{"compound": "P at the Σ3 (112)[11̄0] symmetric tilt grain boundary (coherent twin) in bcc Mo", "system": "segregant areal density 1.37 nm^-2", "method": "RPBE", "remark": "the same calculation in r2SCAN missed its lab check", "ΔE_seg of the lowest-energy segregation site vs. the most stable bulk Mo site (negative = favourable) [eV]": -0.43}